When orthorhombic intermetallic MoCu₂Ru₂Ni₃ (space group Pmm2, No. 25) is calculated with AM05, the volume is 12 Å³/atom.